Formula; Symmetry; Case; Functional; Result
Mg2Cd4SeSTe4; C2; -; r²SCAN; bulk modulus 49 GPa
Cu1 Ru4 Ta3; Pmmm, #47; +3% uniaxial strain along [001]; r²SCAN+SOC; "density of states within about 0.2 eV of the Fermi level 0.304 states/eV per atom; energy relative to the unstrained cell 10.53 meV/atom; uniaxial stress, positive in tension 7.554 GPa"